* Ti2ZrMoSe8, Sb substituting for Se (next to 1 Mo and 2 Ti) in a sheet, 1 in 16: DFT-PBEsol energy of substitution 1.50 eV
* Ta2WSe2Te4 (P3m1, No. 156), As_Se center (site 1 of 2), 1 in 8: r2SCAN+rVV10 (remark: doubtful: the cells may differ in a second way, such as a distortion that only some of them made, so their differences needn't come from the stated change) energy of substitution 1.07 eV
* Hf6RhSn2 (P-62m, No. 189), Sc_Hf center (13-fold site), 1 in 18: r2SCAN+rVV10 energy of substitution -0.20 eV
* In2Ga2PAs3 (P-4m2, No. 115), Be_Ga center, 1 in 8: DFT-HSE06 (remark: doubtful: it includes the strain energy of another functional's geometry) energy of substitution 1.17 eV
* Sb8Se3 (C2/m, No. 12), Br_Se center (3-fold site), 1 in 9: MS-PBEl (remark: doubtful: it includes the strain energy of another functional's geometry) energy of substitution 0.24 eV
* MgCdHgTe3 (Cm), Cu substituting for Hg, 1 in 6: DFT-PBEsol energy of substitution 0.78 eV
* Hf3Zr3CN3 (P1), Ti substituting for Zr (next to 2 C and 4 N), 1 in 9: DFT-PBEsol energy of substitution 0.54 eV
* Ga2AlBN4 (P-42m, No. 111), Ge_B center, 1 in 4: r2SCAN+SOC energy of substitution 2.83 eV